Al(C2H5)2I adsorbate on γ-phase TiAl(110) with Al termination; rev-vdW-DF2 (remark: this method missed its lab check; some starts fell apart, so it may be short-lived); adsorption energy (negative if bound) -1.48 eV; formation energy (against Al(s), CH4(g), HI(g) and H2(g)) 0.35 eV
CH2CCH2 adsorbed on Pt(111); r2SCAN+rVV10//rev-vdW-DF2 (remark: the same calculation in rev-vdW-DF2 missed its lab check); adsorption energy (negative if bound) -2.86 eV; formation energy (against CH4(g) and H2(g)) 2.34 eV
HCHO on an amorphous HfO2 film surface with [OH] = 6.7 nm⁻², coverage 0.84 per nm², intact; ωB97M-V//r2SCAN+rVV10 (remark: not checked against measurements; one small patch, and a learned potential made the glass; at best metastable, as a reacted form is lower in r2SCAN+rVV10; a bond of the surface opens); adsorption energy (negative if bound) -0.85 eV
hexafluoroacetylacetone (enol) adsorbed on a free monolayer of MoS2, coverage 0.72 per nm², intact; rev-vdW-DF2//r2SCAN+rVV10 (remark: not checked against measurements); adsorption energy (negative if bound) -0.50 eV
H2O on the Si(100)-(2×1):Br surface, one Br on every dimer atom, coverage 0.85 per nm², intact; r2SCAN+rVV10 (remark: not checked against measurements); adsorption energy (negative if bound) -0.31 eV
N2O/Cu2O(111) adsorption system with a bare substrate, coverage 0.81 per nm², intact; r2SCAN+rVV10 (remark: distant slab atoms move, so it may depend on the cell's size; the surface is metastable, as it has a lower form); adsorption energy (negative if bound) -0.77 eV
AlH2F* on W(110); r2SCAN+rVV10//rev-vdW-DF2 (remark: the same calculation in rev-vdW-DF2 missed its lab check; some starts fell apart, so it may be short-lived); adsorption energy (negative if bound) -3.80 eV; formation energy (against Al(s), HF(g) and H2(g)) -4.12 eV
MoOF2* on Mo(110); r2SCAN+rVV10//rev-vdW-DF2 (remark: the same calculation in rev-vdW-DF2 missed its lab check; some starts fell apart, so it may be short-lived); adsorption energy (negative if bound) -4.63 eV; formation energy (against Mo(s), HF(g), H2O(g) and H2(g)) -3.30 eV
SiH3N(CH3)2 adsorbed on the Co/Si termination of CoSi(100); RPBE//rev-vdW-DF2 (remark: the same calculation in rev-vdW-DF2 missed its lab check; some starts fell apart, so it may be short-lived); adsorption energy (negative if bound) -0.81 eV; formation energy (against CH4(g), NH3(g), SiH4(g) and H2(g)) 1.32 eV
SiMe3(OEt) adsorbed on Co(0001), with a full layer of H in fcc hollows, coverage 1.19 per nm², intact; r2SCAN+rVV10 (remark: not checked against measurements); adsorption energy (negative if bound) -0.57 eV
N2/α-cristobalite SiO2(101) with 4.9 Si–CH3 nm⁻², coverage 0.61 per nm², intact; ωB97M-V//r2SCAN+rVV10 (remark: not checked against measurements); adsorption energy (negative if bound) -0.12 eV
trifluoroacetylacetone (enol) adsorbed on Si0.5Ge0.5(100)-(2×1), with one H on each dimer atom, coverage 0.82 per nm², intact; RPBE-D3//r2SCAN+rVV10 (remark: not checked against measurements; one random arrangement of the alloy; at best metastable, as a reacted form is lower in r2SCAN+rVV10); adsorption energy (negative if bound) -0.29 eV
NEt3 adsorbed on amorphous Si3N4 with 4.3 NH2 and 4.3 NH per nm², coverage 0.86 per nm², intact; RPBE-D3//r2SCAN+rVV10 (remark: not checked against measurements; one small patch, and a learned potential made the glass; the surface is metastable, as it has a lower form); adsorption energy (negative if bound) -0.71 eV
HBr on tetragonal MoSi2(112) with Si termination; optB88-vdW//rev-vdW-DF2 (remark: the same calculation in rev-vdW-DF2 missed its lab check); adsorption energy (negative if bound) -0.34 eV
HCOOH on clean Ge(100)-p(2×2) with buckled dimers, coverage 0.78 per nm², intact; HSE06-D3//r2SCAN+rVV10 (remark: the same calculation in r2SCAN+rVV10 missed its lab check); adsorption energy (negative if bound) -0.83 eV
octafluorocyclobutane adsorbed on bare anatase TiO2(101), coverage 0.86 per nm², intact; rev-vdW-DF2//r2SCAN+rVV10 (remark: not checked against measurements); adsorption energy (negative if bound) -0.33 eV
H2Se/NiAl(110) adsorption system with a bare substrate, coverage 1.08 per nm², intact; RPBE (remark: the same calculation in r2SCAN+rVV10 missed its lab check; at best metastable, as a reacted form is lower in r2SCAN+rVV10); adsorption energy (negative if bound) -0.02 eV
H2O on clean Ni(111), coverage 1.20 per nm², intact; RPBE (remark: the same calculation in r2SCAN+rVV10 missed its lab check); adsorption energy (negative if bound) -0.09 eV
1,2,4-triazole adsorbed on 4H-SiC(0001), with one OH on each top Si atom, coverage 1.02 per nm², intact; HSE06-D3//r2SCAN+rVV10 (remark: not checked against measurements; an idealized termination); adsorption energy (negative if bound) -0.59 eV
NH3 adsorbed on tetragonal SrTiO3(001) with a hydroxylated SrO termination carrying 3.3 OH shared between two Sr atoms and 3.3 lattice OH per square nanometre, coverage 0.83 per nm², intact; RPBE-D3//r2SCAN+rVV10 (remark: not checked against measurements; the real surface's reconstruction is left out; the surface is metastable, as it has a lower form); adsorption energy (negative if bound) -0.63 eV
SiI4 adsorbed on Si-terminated CoSi2(111); rev-vdW-DF2 (remark: this method missed its lab check); adsorption energy (negative if bound) -0.73 eV; formation energy (against HI(g), SiH4(g) and H2(g)) -3.39 eV
HNMe2 adsorbed on θ-TaN(0001), with a full layer of NH in the places of the next N, coverage 1.12 per nm², intact; vdW-DF2 (remark: not checked against measurements; an idealized termination); adsorption energy (negative if bound) -0.35 eV
HCl adsorbate on an a-Si2N2O slab (areal densities in nm⁻²: NH2 = 1.7, OH = 3.4, NH = 3.4), coverage 0.85 per nm², intact; r2SCAN+rVV10 (remark: not checked against measurements; one small patch, and a learned potential made the glass; the surface is metastable, as it has a lower form; at best metastable, as a reacted form is lower in r2SCAN+rVV10); adsorption energy (negative if bound) -0.59 eV
MeSH adsorbed on hydroxylated α-Al2O3(0001), with 15.3 bridging OH per nm², coverage 0.73 per nm², intact; RPBE-D3//r2SCAN+rVV10 (remark: not checked against measurements); adsorption energy (negative if bound) -0.53 eV